[r2SCAN+rVV10] orthorhombic I: magnetic moment per atom = 0.00 Bohr magnetons per atom
[r2SCAN+rVV10] orthorhombic vanadium telluride (VTe) [Pmmn, orthorhombic], no spin: calculated density = 6.35 g/cm^3, crystal binding energy relative to isolated atoms = 3.99 eV atom⁻¹, D(E_F) = 0.978 per eV per atom
[HSE] tetragonal In2Ba3O5F2 [I4/mmm, tetragonal]: B (HSE06) = 94.9 GPa, HSE06 shear modulus G = 39 GPa, Young's modulus calculated with HSE06 = 103 GPa
[r2SCAN+DMFT at 600 K with a fixed double counting, paramagnetic] cubic titanium copper oxide (Ti3Cu2O) [P4_132, cubic]: DMFT bandgap E_g in the PM phase = 0.0 eV, effective mass enhancement from dynamical mean-field theory = 1.26, Sommerfeld coefficient γ per formula unit from DMFT = 15.5 mJ/(mol K²), DMFT instantaneous local magnetic moment = 1.61 Bohr magnetons, local magnetic moment at long times in dynamical mean-field theory = 0.25 Bohr magnetons